{"compound": "Pt2PdGe4", "space_group": "R-3m", "system": "(11-20) surface, 4.0 Å film", "method": "r2SCAN", "electron work function [eV]": 4.67}
{"compound": "ZrTaMo2S8", "space_group": "P-6m2", "method": "vdW-DF-C09", "DOS within ~0.4 eV of EF [states/eV per atom]": 0.285}
{"compound": "KBaSb", "space_group": "P63/mmc", "system": "(11-20) surface, 11.9 Å film", "method": "MS2", "remark": "doubtful: it includes the strain energy of another functional's geometry", "surface energy per unit area [J m⁻²]": 0.45}
{"compound": "ZrPt2Si2", "space_group": "P4/nmm", "system": "(100) surface plane, 3.9 Å film", "method": "HSE06", "remark": "doubtful: it includes the strain energy of another functional's geometry", "surface energy per unit area [J m⁻²]": 1.68}